Simulation summary

crystal, space group, system, functional, remark, result
Mo₃Al, "Pm3̄n, no. 223", "dissolved Ti, rich limits from the elemental reference phases or the onset of spontaneous vacancy formation, neglecting secondary compound phases", r²SCAN, this method missed its lab check; this route is in doubt, "equilibrium activation energy for diffusion by the Mo vacancy mechanism, relative to its most stable site (Mo-rich limit) 6.81 eV; equilibrium activation energy Q for diffusion via Mo vacancies in the Al-rich limit, measured from its lowest-energy site 6.46 eV"
MoN, "Pnma, no. 62", "dissolved La, rich limits from the elemental reference phases or the onset of spontaneous vacancy formation, neglecting secondary compound phases", PBEsol on r2SCAN geometries, "the same calculation in r2SCAN missed its lab check; the perfect host can distort, which makes this less sure; this route is in doubt", "equilibrium activation energy for diffusion by the Mo vacancy mechanism, relative to its most stable site (Mo-rich limit) 3.29 eV; equilibrium activation energy Q for diffusion via Mo vacancies in the N-rich limit, measured from its lowest-energy site 2.22 eV"